First-principles data

| Formula | Space group | System | Functional | Remark | DOS within ~0.2 eV of EF [states/eV per atom] |
|---|---|---|---|---|---|
| Mo3Ni | Pm-3m | on the lattice of Fe3Ni | SCAN | doubtful | 0.481 |